{"formula": "NaGeSb", "sg": "P6₃mc, No. 186", "case": "(101̄0) surface plane, d_slab = 7.0 Å", "xc": "MS-PBEl", "remark": "doubtful: it includes the strain energy of another functional's geometry", "surface energy γ [J/m^2]": 0.5}
{"formula": "HfAg4Zn5", "sg": "P4/mmm", "xc": "r2SCAN meta-GGA", "near-Fermi-level density of states (DOS, window half-width ≈ 0.2 eV) [states/eV per atom]": 0.342}
{"formula": "Ti₂CSi", "sg": "P6₃/mmc, No. 194", "case": "substitutional Sn on the Si site (Sn_{Si}), 1 of 8 replaced", "xc": "r2SCAN+rVV10", "substitution energy [eV]": 0.5}
{"formula": "ordered BaSb₀.₂₅As₀.₇₅", "sg": "P1, No. 1", "xc": "r2SCAN meta-GGA", "crystal density [g/cm³]": 5.248, "average nearest-neighbour interatomic distance [Å]": 2.948, "unit-cell edge length a [Å]": 6.388, "lattice parameter b [Å]": 6.960, "c-axis lattice parameter [Å]": 6.990, "⟨dNN⟩ for Sb [Å]": 2.679}
{"formula": "WDyB₄", "sg": "Pbam, No. 55", "xc": "r2SCAN meta-GGA", "magnetization M [μ_B/atom]": 0.8}
{"formula": "VCaAs₂O₈", "sg": "C2/m, No. 12", "case": "(100) surface plane, d_slab = 4.0 Å", "xc": "DFT (PBEsol)", "average nearest-neighbour interatomic distance [Å]": 1.780, "film thickness (nucleus to nucleus) [Å]": 3.078, "minimum interatomic distance [Å]": 1.671}
{"formula": "Zn₂Cd₄S₅Se", "sg": "P3m1, No. 156", "case": "substitutional Au on the Cd site (Au_{Cd}) (site 1 of 4), 1 of 12 replaced", "xc": "DFT-LDA", "remark": "doubtful: it includes the strain energy of another functional's geometry", "substitution energy [eV]": 1.7}
{"formula": "Bi₂Ca₂SbPO₈", "sg": "Cm, No. 8", "xc": "evGW0@r2SCAN", "theoretical band-gap energy [eV]": 3.6}